tetragonal C1 N1 Ti2 in I41/amd, diffusion of titanium-site iron via titanium vacancies, an ordered alloy by optB86b-vdW on r²SCAN geometries → Fe magnetic moment at the saddle point 1.34 μB
amorphous InGaZnO4 surface model (OH coverage = 6.9 nm⁻²), band of the O-H stretch of hydrogen-bonded OH bonded to two Zn (one mode per cell) at the reacting site after the step O-H* + O-WF5* → (O)2WF4* + HF (earlier: WF6 binds at O-H and loses F as HF), 1.2 nm² cell by rev-vdW-DF2 (remark: such values missed their lab check in r2SCAN+rVV10; one small patch, and a learned potential made the glass; the product may have lower forms) → ν̃_harm 3465 cm⁻¹
WC in P-6m2, WC-type structure, in shear on (10-10) along [0001], other stresses relaxed by r²SCAN → volumetric strain at a shear strain of 15.1% 2.0 %, volumetric strain at a shear strain of 17.5% 2.7 %
O diffusion along the coincidence interface of Cu(111) with Ta-terminated trigonal Ta2N(0001), matched at 13:9 surface cells, rotated by 13.9°, Ta2N strained by -1.2% and -1.2% by r²SCAN (remark: this method missed its lab check; an idealized interface) → E(substitutional O) − E(most stable O state there) 0.11 eV, E(O_i) − E(most stable O state there) 0.00 eV
additional aluminum atom in the amorphous Hf2Si2O5N2 matrix, charge +1, mean over cells by r²SCAN (remark: not checked against measurements; a learned potential made the glass; a lower path may be missing; charge or spin leaves the guest in some cells) → diffusion barrier for 10 Å of travel starting at the global-minimum site 3.72 eV
(Ga2Al)≡N• dangling bond near the SiO2/polar Al0.25Ga0.75N interfaces, 0.8 Å into the Al0.25Ga0.75N from interface 2, the N face, (000-1), of Al0.25Ga0.75N against SiO2, total charge 0, reaction: N-H → bare N + H on a nearby anion by r²SCAN (remark: one path at one site in one model; not checked against measurements) → forward energy barrier 1.37 eV, back-reaction barrier, Eb,rev 0.16 eV, reaction energy ΔEr (EFS − EIS) 1.21 eV
amorphous In-Ga-O with In:Ga = 1:1, Ga atom (bonded to 4 O; 3.98 Å from the defect) (the higher in shift of 2 such) at an O vacancy (charge 0; the missing O was bonded to 1 In and 2 Ga; nearest metals Ga at 1.5 Å, Ga at 1.7 Å, In at 2.3 Å, In at 3.5 Å and In at 3.6 Å) by r²SCAN (remark: not checked against measurements; a learned potential made the glass; with the core hole its sign may differ) → Ga 1s XPS binding energy shift (initial-state approximation) referenced to the mean of all Ga sites in the defect-free film 0.34 eV, change in the atom's initial-state Ga 1s binding energy on introducing the defect -0.02 eV
reaction Zr(CH3CH(CH2)CH3)Br3* → Zr(CH3C(CH2)CH3)Br3* + H* on Al-terminated D023-ZrAl3(110) by harmonic transition-state theory on optB88-vdW//rev-vdW-DF2 (remark: the same calculation in rev-vdW-DF2 missed its lab check on barriers; the barrier may be too low, as DFT didn't follow the whole path) → log10 of the forward rate constant in s⁻¹ at 200 °C 8.3, log10 of the forward rate constant in s⁻¹ at 300 °C 9.1, log10 of the forward rate constant in s⁻¹ at 400 °C 9.7, log10 of the reverse reaction rate per site in s⁻¹ at unit coverages and 300 °C 8.4
formation of Ta(CH3OH)(CH3O)4N* from Ta(CH3O)5(NH)* on the N-terminated (10-11) facet of ε-phase TaN by rev-vdW-DF2 (remark: this method missed its lab check) → ETS − EIS, with the adsorbed reactant as initial state 1.14 eV
bixbyite indium oxide, hafnium at the indium position adjacent to the oxygen self-interstitial, charge -1, C1 symmetry, local vibrational mode: the highest of 5 by r²SCAN → vibration angle of the defect's O atom from a ⟨111⟩ direction 16 degrees
tetragonal ordered Mg0.5Zn0.5Se in P-4m2, arsenic at the zinc position, an ordered alloy by r²SCAN+rVV10 → As–Se nearest-neighbour bond length for charge -1 2.59 Å, off-centre displacement of the As atom at charge -1 1.00 Å
amorphous Ga-Zn-O with Ga:Zn = 1:5, Zn atom (bonded to 4 O; 3.23 Å from the defect) at interstitial H (charge +1; as a hydroxyl; nearest metals Zn at 2.5 Å, Zn at 2.5 Å, Zn at 2.6 Å, Zn at 2.8 Å and Zn at 2.9 Å) by LAK on r²SCAN geometries (remark: such values missed their lab check; a learned potential made the glass; includes a lasting rearrangement of the glass) → C_Q(⁶⁷Zn) -14.9 MHz
trigonal diniobium nitride in P-31m, yttrium at the niobium position by RPBE on r²SCAN geometries (remark: not checked against measurements) → dissolution energy of Y with elemental bulk Y and Nb as reference states 0.55 eV
zinc-blende AlAs in F-43m, Be on Al's site next to a vacancy of As, charge +2, atom: Be with 3 As at 2.21 Å, part of the defect by r²SCAN ΔSCF (remark: such values missed their lab check, which had only other elements; one k-point can split like atoms by about 0.3 eV; less sure, as charge may have moved towards the hole) → Be 1s XPS chemical shift vs. Be on the Al site (q = -1) 1.36 eV
β-Si3N4 in P63/m, Ti on Si's site next to interstitial H, in its lowest form at each charge by HSE06 (remark: the supercell may bias an open shell's anisotropy; not checked against measurements) → defect level E(0/-1) − Ev, hydrostatic strain with ΔV/V₀ = -1.5% 2.978 eV, defect level E(0/-1) − Ev, hydrostatic strain with ΔV/V₀ = +1.5% 3.014 eV, ε(0/-1) − E_VBM at -2% biaxial (001) strain 2.953 eV, ε(0/-1) − E_VBM at +2% biaxial (001) strain 3.095 eV, defect level E(0/-1) − Ev in the most stable orientation, uniaxially stressed along [100] to -1% strain 3.022 eV, defect level E(0/-1) − Ev in the most stable orientation, uniaxially stressed along [100] to +1% strain 3.023 eV
reaction Sc(cyclo[CCHCHCHCH])Cp2* → ScCp2* + cyclo[CCHCHCHCH]* on Al/Sc-terminated Al3Sc(111) by harmonic transition-state theory on rev-vdW-DF2 (remark: this method missed its lab check on barriers; the surface itself rearranges; an adsorbate's ring lies on the surface, and has nearly left its metal) → log10 of the forward rate constant in s⁻¹ at 200 °C 4.3, log10 of the forward rate constant in s⁻¹ at 300 °C 5.7, log10 of the forward rate constant in s⁻¹ at 400 °C 6.7